Simulation summary

Mo5Mn (P4/mmm), (113) surface / r2SCAN / surface energy 3.02 J/m2
monoclinic SrB₂S₄ (P2₁/c), (120) slab / r2SCAN / surface energy 0.31 J/m2
tetragonal CsLa₂Ti₂NbO₁₀ (P4mm), (103) slab / r2SCAN / surface energy 1.02 J/m2
hexagonal MgNb₂N₃ (P6₃/mcm), (112̄1) slab / r2SCAN / surface energy 2.49 J/m2
rhombohedral CdIn₄P₄Se (R3m), (112̄3) slab / r²SCAN+rVV10 (remark: may be polar) / surface energy 0.92 J/m2
tetragonal NdRhGe₃ (I4mm), (100) slab / r2SCAN / surface energy 1.00 J/m2
hexagonal HfMoC₂ (P6₃/mmc), (112̄8) slab / r2SCAN / surface energy 2.97 J/m2
monoclinic HfZrO (P2₁/c), (001) slab / r2SCAN / surface energy 2.03 J/m2